compound; space group; case; method; DOS within ~0.4 eV of EF [states/eV per atom]; spin polarization near the Fermi level [%]; maximum spin magnetic moment on a single atom [μB]
Fe₂InO₄; No. 166; FM state; rSCAN; 0.353; -99.29; 3.905